{"compound": "FeBPO4(OH)2", "space_group": "P3_221, trigonal", "method": "r²SCAN+U shifted to the HSE06 gap", "E_onset (direct absorption, α = 1/μm) [eV]": 4.27, "calculated absorption onset relative to the band gap [eV]": 0.25, "E_onset (direct absorption, α = 10/μm) [eV]": 7.60, "direct absorption coefficient at 589 nm [per μm]": 0.00, "ideal PCE at 0.5 μm absorber thickness (direct transitions only) [%]": 0.0}
{"compound": "Cs2HgI2F2", "space_group": "I4/mmm, tetragonal", "method": "r²SCAN shifted to the HSE06 gap with spin–orbit coupling", "E_onset (direct absorption, α = 1/μm) [eV]": 3.32, "calculated absorption onset relative to the band gap [eV]": 0.39, "E_onset (direct absorption, α = 10/μm) [eV]": 4.03, "direct absorption coefficient at 589 nm [per μm]": 0.00, "ideal PCE at 0.5 μm absorber thickness (direct transitions only) [%]": 2.7}
{"compound": "Li2TlBr3", "space_group": "P-4m2", "method": "r²SCAN shifted to the HSE06 gap with spin–orbit coupling", "E_onset (direct absorption, α = 1/μm) [eV]": 4.28, "calculated absorption onset relative to the band gap [eV]": 0.55, "E_onset (direct absorption, α = 10/μm) [eV]": 4.53, "direct absorption coefficient at 589 nm [per μm]": 0.00, "ideal PCE at 0.5 μm absorber thickness (direct transitions only) [%]": 0.0}
{"compound": "PbHfGe2O7", "space_group": "C2, monoclinic", "method": "r²SCAN shifted to the HSE06 gap", "E_onset (direct absorption, α = 1/μm) [eV]": 4.86, "calculated absorption onset relative to the band gap [eV]": 0.05, "E_onset (direct absorption, α = 10/μm) [eV]": 5.29, "direct absorption coefficient at 589 nm [per μm]": 0.00, "ideal PCE at 0.5 μm absorber thickness (direct transitions only) [%]": 0.0}
{"compound": "SrHf(AsO4)2", "space_group": "C2/m", "method": "r²SCAN shifted to the HSE06 gap", "E_onset (direct absorption, α = 1/μm) [eV]": 6.28, "calculated absorption onset relative to the band gap [eV]": 0.41, "E_onset (direct absorption, α = 10/μm) [eV]": 7.06, "direct absorption coefficient at 589 nm [per μm]": 0.00, "ideal PCE at 0.5 μm absorber thickness (direct transitions only) [%]": 0.0}
{"compound": "Li6NBrCl2", "space_group": "C2/m", "method": "r²SCAN shifted to the HSE06 gap", "E_onset (direct absorption, α = 1/μm) [eV]": 3.76, "calculated absorption onset relative to the band gap [eV]": 0.13, "E_onset (direct absorption, α = 10/μm) [eV]": 4.34, "direct absorption coefficient at 589 nm [per μm]": 0.00, "ideal PCE at 0.5 μm absorber thickness (direct transitions only) [%]": 0.4}
{"compound": "Sr4CaF10", "space_group": "I4/m, tetragonal", "method": "r²SCAN shifted to the HSE06 gap", "E_onset (direct absorption, α = 1/μm) [eV]": 9.21, "calculated absorption onset relative to the band gap [eV]": 0.15, "E_onset (direct absorption, α = 10/μm) [eV]": 9.74, "direct absorption coefficient at 589 nm [per μm]": 0.00, "ideal PCE at 0.5 μm absorber thickness (direct transitions only) [%]": 0.0}
{"compound": "K5TlBr6", "space_group": "C2/m, monoclinic", "method": "r²SCAN shifted to the HSE06 gap with spin–orbit coupling", "E_onset (direct absorption, α = 1/μm) [eV]": 4.67, "calculated absorption onset relative to the band gap [eV]": 0.00, "E_onset (direct absorption, α = 10/μm) [eV]": 4.72, "direct absorption coefficient at 589 nm [per μm]": 0.00, "ideal PCE at 0.5 μm absorber thickness (direct transitions only) [%]": 0.0}
{"compound": "CeSc2WO8", "space_group": "Cmmm, orthorhombic", "method": "r²SCAN shifted to the HSE06 gap", "E_onset (direct absorption, α = 1/μm) [eV]": 3.91, "calculated absorption onset relative to the band gap [eV]": 0.32, "E_onset (direct absorption, α = 10/μm) [eV]": 4.76, "direct absorption coefficient at 589 nm [per μm]": 0.00, "ideal PCE at 0.5 μm absorber thickness (direct transitions only) [%]": 0.2}
{"compound": "RbK2Gd(PO4)2", "space_group": "P-3m1, trigonal", "method": "r²SCAN shifted to the HSE06 gap", "E_onset (direct absorption, α = 1/μm) [eV]": 6.81, "calculated absorption onset relative to the band gap [eV]": 0.23, "E_onset (direct absorption, α = 10/μm) [eV]": 8.34, "direct absorption coefficient at 589 nm [per μm]": 0.00, "ideal PCE at 0.5 μm absorber thickness (direct transitions only) [%]": 0.0}
{"compound": "Tl2AgIn3F12", "space_group": "R-3m, rhombohedral", "method": "r²SCAN shifted to the HSE06 gap", "E_onset (direct absorption, α = 1/μm) [eV]": 5.10, "calculated absorption onset relative to the band gap [eV]": 0.16, "E_onset (direct absorption, α = 10/μm) [eV]": 5.88, "direct absorption coefficient at 589 nm [per μm]": 0.00, "ideal PCE at 0.5 μm absorber thickness (direct transitions only) [%]": 0.0}
{"compound": "C3H5CuIN3S", "space_group": "P2_1/c, monoclinic", "method": "r²SCAN+rVV10 shifted to the HSE06 gap", "E_onset (direct absorption, α = 1/μm) [eV]": 3.76, "calculated absorption onset relative to the band gap [eV]": 0.03, "E_onset (direct absorption, α = 10/μm) [eV]": 3.81, "direct absorption coefficient at 589 nm [per μm]": 0.00, "ideal PCE at 0.5 μm absorber thickness (direct transitions only) [%]": 0.4}